First-principles data

When AlH2(hfac) adsorbed on Al/Cu-terminated θ-CuAl2(101) (hfac: hexafluoroacetylacetonate) is calculated with r2SCAN+rVV10//rev-vdW-DF2 (remark: the same calculation in rev-vdW-DF2 missed its lab check on binding energies), the harmonic free energy of adsorption at 10 Pa and 200 °C is -0.90 eV, the harmonic free energy of adsorption at 10 Pa and 300 °C is -0.59 eV and the harmonic free energy of adsorption at 10 Pa and 400 °C is -0.28 eV.